At the DFT-r2SCAN level, LuPt2Si2 (space group P4/nmm) shows an electrons per atom (filled shells, Si 3p) of 2.9 and a band centre from the Fermi level (filled shells, Si 3p) of -4.62 eV.

At the DFT-r2SCAN level, Ba2ZnWO6 (space group Fm-3m) shows an electrons per atom (filled shells, Ba 5p) of 5.9, a band centre from the valence band top (filled shells, Ba 5p) of -10.26 eV, an electrons per atom (filled shells, Zn 3d) of 10, a band centre from the valence band top (filled shells, Zn 3d) of -4.24 eV, an electrons per atom (filled shells, W 5d) of 3.1 and a band centre from the valence band top (filled shells, W 5d) of -3.94 eV.

At the DFT-r2SCAN level, Sr3Zn2In (space group P4/mmm) shows an electrons per atom (filled shells, Zn 3d) of 10, a band centre from the Fermi level (filled shells, Zn 3d) of -7.19 eV, an electrons per atom (filled shells, In 5s) of 1.7, a band centre from the Fermi level (filled shells, In 5s) of -5.08 eV, an electrons per atom (filled shells, In 5p) of 2.9 and a band centre from the Fermi level (filled shells, In 5p) of -1.12 eV.

At the DFT-r2SCAN level, Ba2Mg (space group I4/mmm) shows an electrons per atom (filled shells, Ba 5p) of 6.0 and a band centre from the Fermi level (filled shells, Ba 5p) of -14.52 eV.

According to DFT-r2SCAN, LaNi5Ga2 (space group Immm) has an electrons per atom (filled shells, La 5d) of 2.4, a band centre from the Fermi level (filled shells, La 5d) of -2.61 eV, an electrons per atom (filled shells, La 4f) of 0.2, a band centre from the Fermi level (filled shells, La 4f) of -1.76 eV, an electrons per atom (filled shells, Ni 3d) of 8.9 and a band centre from the Fermi level (filled shells, Ni 3d) of -1.81 eV.

According to r2SCAN+rVV10, K5Pb3As3 (space group Pnma) has an electrons per atom (filled shells, K 3p) of 6.0, a band centre from the valence band top (filled shells, K 3p) of -14.72 eV, an electrons per atom (filled shells, Pb 6s) of 1.7, a band centre from the valence band top (filled shells, Pb 6s) of -8.02 eV, an electrons per atom (filled shells, Pb 6p) of 2.4 and an electrons per atom (filled shells, As 4s) of 1.7.

At the DFT-r2SCAN level, Ba3InTe2O9 (space group P-3m1) shows an electrons per atom (filled shells, Te 5s) of 1.4, a band centre from the Fermi level (filled shells, Te 5s) of -9.52 eV, an electrons per atom (filled shells, Te 5p) of 1.6, a band centre from the Fermi level (filled shells, Te 5p) of -7.03 eV, an electrons per atom (filled shells, O 2p) of 5.0 and a band centre from the Fermi level (filled shells, O 2p) of -4.30 eV.

According to r2SCAN+rVV10, Y5PdSb2 (space group Pnma) has an electrons per atom (filled shells, Y 4d) of 2.1, a band centre from the Fermi level (filled shells, Y 4d) of -2.01 eV, an electrons per atom (filled shells, Pd 4d) of 9.2, a band centre from the Fermi level (filled shells, Pd 4d) of -3.77 eV, an electrons per atom (filled shells, Sb 5s) of 1.5 and a band centre from the Fermi level (filled shells, Sb 5s) of -9.95 eV.

At the DFT-r2SCAN level, NbAuGa (space group P21/m) shows an electrons per atom (filled shells, Ga 4p) of 2.3 and a band centre from the Fermi level (filled shells, Ga 4p) of -3.41 eV.

At the r2SCAN+rVV10 level, K2Mo3As3 (space group P-6m2) shows an electrons per atom (filled shells, As 4p) of 3.9 and a band centre from the Fermi level (filled shells, As 4p) of -2.47 eV.

According to DFT-r2SCAN, TiVSi (space group Pnma) has an electrons per atom (filled shells, Ti 3d) of 3.0, a band centre from the Fermi level (filled shells, Ti 3d) of -1.53 eV, an electrons per atom (filled shells, V 3d) of 4.0, a band centre from the Fermi level (filled shells, V 3d) of -1.39 eV, an electrons per atom (filled shells, Si 3p) of 3.1 and a band centre from the Fermi level (filled shells, Si 3p) of -3.04 eV.

At the r2SCAN+rVV10 level, Y8Bi3Te4Se (space group R-3m) shows an electrons per atom (filled shells, Y 4d) of 2.1, an electrons per atom (filled shells, Bi 6s) of 1.6, a band centre from the Fermi level (filled shells, Bi 6s) of -11.56 eV, an electrons per atom (filled shells, Bi 6p) of 3.9, a band centre from the Fermi level (filled shells, Bi 6p) of -2.96 eV and an electrons per atom (filled shells, Te 5s) of 1.6.

At the DFT-r2SCAN level, LaIrIn (space group Pnma) shows an electrons per atom (filled shells, La 5d) of 2.2, a band centre from the Fermi level (filled shells, La 5d) of -2.51 eV, an electrons per atom (filled shells, La 4f) of 0.2, a band centre from the Fermi level (filled shells, La 4f) of -1.70 eV, an electrons per atom (filled shells, Ir 5d) of 8.1 and a band centre from the Fermi level (filled shells, Ir 5d) of -2.23 eV.

At the r2SCAN+U+rVV10 level, NaCuNpBr6 (space group P-31c) shows an electrons per atom (filled shells, Cu 3d) of 9.9, a band centre from the valence band top (filled shells, Cu 3d) of -1.21 eV, an electrons per atom (filled shells, Np 6d) of 2.2, an electrons per atom (filled shells, Np 5f) of 3.9, a band centre from the valence band top (filled shells, Np 5f) of -1.28 eV and an electrons per atom (filled shells, Br 4p) of 5.4.

According to DFT-r2SCAN, RbUO3F (space group P21/m) has an electrons per atom (filled shells, Rb 4p) of 6.0, a band centre from the valence band top (filled shells, Rb 4p) of -8.77 eV, an electrons per atom (filled shells, U 6d) of 1.6, a band centre from the valence band top (filled shells, U 6d) of -3.36 eV, an electrons per atom (filled shells, U 5f) of 2.5 and a band centre from the valence band top (filled shells, U 5f) of -1.81 eV.

At the DFT-r2SCAN level, NiAl3 (space group P42/n) shows an electrons per atom (filled shells, Ni 3d) of 8.9, a band centre from the Fermi level (filled shells, Ni 3d) of -2.76 eV, an electrons per atom (filled shells, Al 3p) of 2.2 and a band centre from the Fermi level (filled shells, Al 3p) of -4.41 eV.